Simulation summary

Rb2AgBiCl6 (I4/m), S substituting for Cl (4-fold site), 1 in 18 / MACE-MPA-0+D3(BJ) (machine-learned potential) / substitution energy 2.06 eV
orthorhombic AlAu₃Y₄ (Pmm2, No. 25), zinc substitutional on gold (ZnAu) (site 1 of 3), 1/12 substitution / DFT (PBEsol) / substitution energy 1.07 eV
V6SnGe (Pm-3), Sb substituting for Sn, 1 in 4 / rVV10 (remark: doubtful: it includes the strain energy of another functional's geometry) / substitution energy -0.45 eV
Cd5HgSe6 (R3), Sb substituting for Se (site 3 of 4), 1 in 12 / MACE-MPA-0+D3(BJ) (machine-learned potential) / substitution energy 1.75 eV